With hybrid DFT (HSE06), we obtain for trigonal PbCdS$_2$ [No. 156] (at 1.5 GPa) a calculated E$_g$ (direct) of 2.577 eV.
Calculations on tetragonal CsLuTi$_2$O$_6$ [No. 123] with MACE-MPA-0 (machine-learned potential) yield an elastic tensor component C$_{44}$ of 20.01 GPa.
Calculations on tetragonal strontium carbide [No. 139] (+3% uniaxial strain along [110], other dimensions held) with PET-OMAD-S (machine-learned potential) yield a lowest zone-center optical phonon frequency (negative if imaginary) of 140.6 1/cm.
Calculations on orthorhombic MgCoGeO$_4$ [No. 74] with DFT-LDA yield a calculated E$_g$ (direct) of 0.274 eV.